First-principles data

Formula; Symmetry; Functional; Result
Be2ICl3; Cm; r²SCAN+rVV10; "minimum Be–Cl interatomic distance 2.02 angstrom; minimum Be–I interatomic distance 2.42 angstrom"
CaNi2Al9; I4_1/amd; DFT (r2SCAN); "minimum Ni–Al interatomic distance 2.53 angstrom; NN Al–Al separation 2.59 angstrom; minimum Ca–Al interatomic distance 3.25 angstrom"
Er3O2F5; Pnma; DFT (r2SCAN); "minimum Er–O interatomic distance 2.17 angstrom; minimum Er–F interatomic distance 2.18 angstrom"
Zr2Pd9Ge; P4/mmm; DFT (r2SCAN); "minimum Pd–Ge interatomic distance 2.77 angstrom; NN Pd–Pd separation 2.77 angstrom; minimum Zr–Pd interatomic distance 2.81 angstrom"
Ba8Bi3PI4; R-3m; r²SCAN+rVV10; "minimum Ba–P interatomic distance 3.27 angstrom; minimum Ba–Bi interatomic distance 3.42 angstrom; minimum Ba–I interatomic distance 3.68 angstrom"
Sr2GaGeP; P2_1/m; r²SCAN+rVV10; "minimum Ga–P interatomic distance 2.28 angstrom; minimum Ga–Ge interatomic distance 2.51 angstrom; minimum Sr–P interatomic distance 2.93 angstrom"
Sc6GaP2Se3; C2/m; DFT (r2SCAN); "minimum Sc–P interatomic distance 2.61 angstrom; minimum Sc–Ga interatomic distance 2.68 angstrom; minimum Sc–Se interatomic distance 2.73 angstrom"
Ba2Ag4ZnGa3; P-4m2; DFT (r2SCAN); "minimum Ag–Ga interatomic distance 2.67 angstrom; minimum Ag–Zn interatomic distance 2.70 angstrom; minimum Ba–Zn interatomic distance 3.49 angstrom"